Calculated properties

We ran harmonic transition-state theory on optB88-vdW//rev-vdW-DF2 on the reaction Ru(EtCp)(dmpd)* → Ru(EtCp)* + dmpd* on Ru(0001) precovered with 3.8 NH per nm² (1.59 nm² cell, dmpd: 2,4-dimethylpentadienyl) (remark: the same calculation in rev-vdW-DF2 missed its lab check on clean surfaces' barriers; the barrier may be too high, as the path starts above the reactants' lowest state; the path may rise further; only an estimate, as no saddle converged; may be too fast, as any rise to the separated fragments isn't counted) and found that its log10(k1/s⁻¹), forward step, T = 200 °C is -3.2, its log10(k1/s⁻¹), forward step, T = 300 °C is -0.4, its log10(k1/s⁻¹), forward step, T = 400 °C is 1.5 and its common logarithm of the reaction probability per surface collision from the gas phase at 300 °C, layer blocking not included is -10.1.
We ran harmonic transition-state theory on rev-vdW-DF2 on the reaction chd* → cyclo[CH2CHCHCHCHCH]* + H* on Rh(111) precovered with 3.0 CH2CHCH2 per nm² (1.01 nm² cell, chd: 1,3-cyclohexadiene) (remark: this method missed its lab check on clean surfaces' barriers; the layer rearranges into a higher form than its reference, and a lower one may exist; the barrier may be too high, as the path starts above the reactants' lowest state; may be too fast, as any rise to the separated fragments isn't counted) and found that its log10(k1/s⁻¹), forward step, T = 200 °C is 10.8, its log10(k1/s⁻¹), forward step, T = 300 °C is 11.2 and its log10(k1/s⁻¹), forward step, T = 400 °C is 11.5.
When cyclo[C(CO)CHCHCHCH]* → cyclo[CCHCHCHCH]* + CO* on the Ir(100) surface is calculated with harmonic transition-state theory on RPBE//rev-vdW-DF2, the log10(k1/s⁻¹), forward step, T = 200 °C is 6.9, the log10(k1/s⁻¹), forward step, T = 300 °C is 8.1, the log10(k1/s⁻¹), forward step, T = 400 °C is 8.9, the log10 of the site-normalized backward rate constant in s⁻¹ at unit coverages, 300 °C is 1.6 and the log10 of the reaction probability per incident gas molecule at 300 °C is 0.0.
When the surface reaction Mo(CH2CHCHCH2)2(CH2CHCHCH)_ads → Mo(CH2CHCHCH2)2_ads + CH2CHCHCH_ads over Mo(110) is calculated with harmonic transition-state theory on rev-vdW-DF2 (remark: this method missed its lab check on barriers), the log10(k1/s⁻¹), forward step, T = 200 °C is -7.4, the log10(k1/s⁻¹), forward step, T = 300 °C is -3.7, the log10(k1/s⁻¹), forward step, T = 400 °C is -1.1 and the log10 of the site-normalized backward rate constant in s⁻¹ at unit coverages, 300 °C is -2.9.